compound, symmetry, case, functional, remark, result
amorphous InGaZnO4 of low density (5.24 g/cm³), -, "O atom (bonded to 1 In, 1 Ga and 1 Zn; 3.39 Å from the defect) at an O vacancy (charge 0; the missing O was bonded to 1 In and 2 Zn; nearest metals Zn at 1.6 Å, In at 1.8 Å, Zn at 2.1 Å, Zn at 3.8 Å and In at 4.0 Å)", DFT-r2SCAN, such values missed their lab check; a learned potential made the glass, NQCC C_Q for ¹⁷O 4.87 MHz; η (EFG) 0.73
Hf, P63/mmc, In on Hf's site at the I2 stacking fault on (0001), PBEsol on r²SCAN geometries, not checked against measurements, "E_seg at the site nearest the fault plane, negative for binding -0.382 eV"